Calculated properties

PBEsol gives the (11-20) surface plane of Al2Si2Yb (#164) (4.1 Å thin film) an ionization energy of 4.12 eV.